Relaxed structures from a DFT study of a free-standing (100) film of 6 cation layers cut from polar orthorhombic (Pca21) HfO2; polar axis c, at +1.5% biaxial strain, bare

They can include metastable forms, forms that only their symmetry keeps from distorting, and reference structures, such as a clean host or a free molecule. Many lattices were held, and may come from another functional. Learned potentials proposed many of the starting structures, and made any amorphous part.

A film (12 Hf and 24 O atoms), relaxed in r2SCAN+rVV10:
36
Lattice="5.0899 0 0 0 5.1137 0 0 0 29.1" pbc="T T F"
O 2.549 2.416 7.012
O 0.061 0.018 7.2
Hf 1.349 3.702 7.931
Hf 3.822 1.22 8.093
O 4.909 2.781 8.79
O 2.495 4.993 8.986
O 2.457 2.467 9.576
O 4.874 0.313 9.878
Hf 3.774 3.76 10.481
Hf 1.333 1.234 10.786
O 0.309 2.949 11.395
O 2.702 5.047 11.728
O 2.719 2.504 12.128
O 0.318 0.417 12.515
Hf 1.366 3.778 13.094
Hf 3.771 1.232 13.401
O 4.803 2.986 13.983
O 2.407 5.068 14.381
O 2.406 2.512 14.719
O 4.804 0.429 15.116
Hf 3.771 3.789 15.698
Hf 1.366 1.221 16.006
O 0.318 2.974 16.584
O 2.719 5.06 16.972
O 2.702 2.49 17.372
O 0.309 0.392 17.705
Hf 1.332 3.79 18.313
Hf 3.774 1.202 18.618
O 4.874 2.867 19.221
O 2.458 5.021 19.524
O 2.497 2.434 20.115
O 4.911 0.221 20.308
Hf 3.824 3.773 21.007
Hf 1.351 1.141 21.169
O 0.063 2.572 21.9
O 2.552 4.97 22.088
